Calculated properties

compound & space group & system & method & remark & result \\
\hline
NiPtBi₂O₈ & P2/m & Sn atom occupying a Bi lattice site (Sn_Bi), 1 in 4 & r2SCAN & - & a 4.627 angstrom; lattice constant b 6.542 angstrom; unit-cell parameter c 4.661 angstrom; mean distance between the dopant and its 6 nearest neighbours 2.072 angstrom; volume change per atom -2.655 % \\
ordered Mg₂Si₀.₂₅Sn₀.₇₅ & Pm-3m & (111) surface plane, 3.8 Å film & r2SCAN & - & ionization energy 3.72 eV \\
Ba₃PbTi₂Nb₂O₁₂ & I4mm & - & PBEsol & - & electronic DOS in a window of about ±0.4 eV centered on the Fermi energy 0.220 states/eV per atom; ΔH_mix relative to Pb₂TiNbO₆ (P4/mmm) and Ba₂TiNbO₆ (P4/mmm) -3.924 meV per atom \\
TiNi₆Al & P4/mmm & - & r2SCAN & - & electronic DOS in a window of about ±0.4 eV centered on the Fermi energy 0.728 states/eV per atom \\
Nb₆AlSi₂C₃ & Cmcm & - & vdW-DF-C09 & doubtful: it includes the strain energy of another functional's geometry & ΔH_mix relative to Nb₂AlC (P63/mmc) and Nb₂SiC (P63/mmc) 11.62 meV per atom \\
Pd2Ni6N & Fm-3m & - & SevenNet-l3i5 (machine-learned potential) & - & lowest optical-branch frequency at the BZ center (negative for an imaginary mode) 61.11 cm⁻¹ \\
W₇Ag & Cmmm & (100) surface plane, 7.9 Å film & r2SCAN & - & specific surface energy 3.53 J/m² \\
K₄Sc₂In₂PO₇ & P1 & middle pair & HSE12s & - & calculated max. energy gap near E_F 2.477 eV; calculated energy separation between the highest filled and lowest empty states 2.477 eV \\
Cu₂ZnAlGa & Fmm2 & - & SevenNet-l3i5 (machine-learned potential) & - & Voigt–Reuss–Hill shear modulus 23.41 GPa; Hill Young's modulus E_H 64.99 GPa; Γ-point frequency of the computational cell's topmost phonon branch 319.2 cm⁻¹; ΔH_mix relative to Cu₂ZnAl₂ (Pmmn) and Cu₂ZnGa₂ (Pmmn) -0.598 meV per atom; VRH Poisson's ratio 0.388; longitudinal sound velocity v_l (polycrystalline) 4.459 km s⁻¹ \\
Rb₂MnCu₂Te₄ & C2/m & - & PET-OMat-S (machine-learned potential) & - & formation energy per atom -0.49 eV per atom \\
Pt₂Cu₃ & C2/m & neutral interstitial C atom (Cᵢ), 30-atom cell & r²SCAN+SOC & - & electronic DOS in a window of about ±0.4 eV centered on the Fermi energy 0.510 states/eV per atom \\
Heusler ScPd2In & Fm-3m & (110) surface, 9.2 Å film & WC & - & work function φ 3.80 eV \\
CsKPdH4 & I-4m2 & (100) surface, 6.1 Å film & HSE06 & - & ionization energy 5.15 eV \\
La₃Pd₂CuAl₃ & P-62m & - & PBEsol & - & formation energy per atom -0.66 eV per atom \\
In2CoNiSb2 & R3m & (11-20) surface, 8.7 Å film & r2SCAN & - & calculated E_gap 0.00 eV \\
ScI₃ & - & Ti atom occupying a Sc lattice site (Ti_Sc) in a sheet, 1 in 8 & HSE06 & - & ionization energy 6.69 eV \\